Calculated properties

When Ag2InGaSe4 (space group I-4) is calculated with vdW-DF3-opt2, the mean atomic volume is 26.5 A^3/atom.

We ran r2SCAN+SOC on tetragonal LaNbGe (space group P4/nmm, tetragonal) and found that its mean atomic volume is 23.6 A^3/atom.

When tetragonal TiRh4Al3 (space group P4/mmm, tetragonal) is calculated with r²SCAN, the mean atomic volume is 13.6 A^3/atom.

When tetragonal CaLa2InO (space group P4/mmm, tetragonal) is calculated with r2SCAN+D3(BJ)-ATM, the mean atomic volume is 25.0 A^3/atom.

When BaSr5Mg2Ag4 (space group I4/mmm) is calculated with HISS, the mean atomic volume is 34.2 A^3/atom.

When monoclinic Cs4AgAuPAs (space group Cm, monoclinic) is calculated with optB88-vdW, the mean atomic volume is 35.4 A^3/atom.

When monoclinic MgThBr6 (space group C2/m, monoclinic) is calculated with HSE06+D3(BJ), the mean atomic volume is 31.3 A^3/atom.

When trigonal Cd2Zn4S3Se3 (space group P3m1, trigonal) (under biaxial strain of +1% in the (10-10) plane) is calculated with LDA, the mean atomic volume is 22.1 A^3/atom.

When hexagonal MoCoP (space group P-62m, hexagonal) is calculated with r²SCAN, the mean atomic volume is 12.0 A^3/atom.

When tetragonal GeSi4 (space group I-4m2, tetragonal) is calculated with HSE06, the mean atomic volume is 20.6 A^3/atom.

We ran r²SCAN on MgCd2S3 (space group Cmc21) and found that its mean atomic volume is 24.4 A^3/atom.

When monoclinic FeRh5 (space group P2/m, monoclinic) is calculated with PBEsol, the mean atomic volume is 13.2 A^3/atom.